Q: What does r2SCAN+rVV10 give for a free-standing wurtzite (P6_3mc) GaN(10-10) slab with 6 cation layers (5 adsorbed H2O per face in a 2×1 cell (33 Å²)) (remark: not checked against measurements)?
A: The in-plane surface stress τ in the direction of the 6.37 Å cell vector (positive in tension) is 0.35 N/m, the in-plane surface stress normal to the 6.37 Å lattice vector (positive = tensile) is 0.15 N/m and the magnitude of the shear component of the surface stress along the 6.37 Å axis is 0.00 N/m.